Simulation summary

At the RPBE//r²SCAN+rVV10 level, the removal of one surface atom as Ge(g) on Ge(110), with one H on each top Ge atom, after adsorbing 8.8 O per nm² (1.36 nm² cell) (remark: not checked against measurements; an upper bound) shows an E_rem, lowest value among the sites found, any ligands sourced from the surface of 4.51 eV.

According to r²SCAN+rVV10, the removal of one surface atom as H2O(g) on α-quartz SiO2(10-10) with 7.6 vicinal silanols per nm², after adsorbing 0.8 HCl per nm² (1.31 nm² surface cell) (remark: not checked against measurements; an upper bound) has an E_rem, lowest value among the sites found, any ligands sourced from the surface of 0.92 eV.